According to r²SCAN+SOC, holes in BaSr3Sb2O [I4mm] (remark: The undoped crystal's own electrons and holes change the coefficient by 10 μV/K or more up to 10¹⁸ per cm³ at 900 K, and the second set's often at heavier doping and lower temperature too. Those values hang on the gap, and on giving electrons and holes the same relaxation time. r2SCAN usually makes a gap too narrow. HSE06 gives these bands a gap of 1.13 eV) has a highest power factor over relaxation time (300 K) of 4.9 ×10¹⁰ W/(m K² s), a highest power factor over relaxation time (600 K) of 10 ×10¹⁰ W/(m K² s) and a highest power factor over relaxation time (900 K) of 16 ×10¹⁰ W/(m K² s).

According to r²SCAN+SOC, holes in kermesite (Sb2OS2) has a Seebeck coefficient at 900 K (doping 1e+18 per cm³) of 680 μV/K, a Seebeck coefficient at 900 K (doping 1e+19 per cm³) of 486 μV/K, a Seebeck coefficient at 900 K (doping 1e+20 per cm³) of 289 μV/K and a Seebeck coefficient at 900 K (doping 1e+21 per cm³) of 110 μV/K.